Computed values

Al2Te3 (No. 9), 0.5 GPa | PBEsol | calculated E_gap 1.28 eV [expt.: Al2Te3 (phase not stated) at ambient pressure: band gap 2.5 eV]
Pt2AsTe (No. 187) | AM05 | calculated E_gap 0.00 eV
Al2Ca2Se5 (No. 164), +0.5% (0001) biaxial strain | HISS | calculated E_gap 2.13 eV
Ga2Zn2ScY (No. 164) | HSE06 | calculated E_gap 0.00 eV
Fr6H2Br3Cl (No. 8) | r²SCAN | calculated E_gap 2.99 eV
In3NPAs (P3m1), at 4 GPa | HSE06 | calculated E_gap 0.00 eV
Au2BaGeTe4 (No. 23) | M11 | calculated E_gap 4.42 eV
V4C3O (No. 65) | r²SCAN+rVV10 | calculated E_gap 0.00 eV
InYOSe2 (No. 129) | PBEsol | calculated E_gap 0.73 eV
tetragonal rutile SnO2, -3% (110) biaxial strain, out-of-plane dimension fixed | mBEEF | calculated E_gap 2.43 eV [expt.: unstrained SnO2 (rutile, P42/mnm): band gap 3.5 eV]
Co2As2O7 (C2/m), at 15 GPa | PBEsol0 | calculated E_gap 4.44 eV
AgLuFr2I3Br3 (No. 42) | AM05 | calculated E_gap 2.19 eV
TaCs3S2Se2 (No. 42) | DD-r²SCANH | calculated E_gap 4.58 eV
ordered Hf1.5Zr0.5Sb (No. 12) | HSE06 | calculated E_gap 0.00 eV
Na2LiSbSeS3 (No. 8) | HSE06 | calculated E_gap 2.73 eV
ordered RhBiSe0.75S0.25 (No. 146), -0.8% uniaxial strain parallel to [11-20] | evGW0@PBEsol | calculated E_gap 0.68 eV